DFT results

| Crystal | Case | Method | Remark | Minimum Ni–C bond length [angstrom] | Maximum Ni–C bond length [angstrom] | Shortest bond length Ni-Ni (to the surface) [Å] | Longest bond length Ni-Ni (to the surface) [Å] | Ni–Al bond length to the surface [angstrom] | Vertical distance above the highest heavy atom of the adsorbate-free surface [angstrom] |
|---|---|---|---|---|---|---|---|---|---|
| pristine NiAl(110) | Ni atom (in C3NiO3; bonded to 3 C, and to 2 Ni and Al of the surface) of reacted Ni(CO)4 (split into C3NiO3 (on Al and Ni) and CO (on Ni)), at a coverage of 1.08/nm² | r2SCAN+rVV10 | other products may be lower | 1.77 | 1.93 | 2.40 | 2.41 | 2.51 | 1.8 |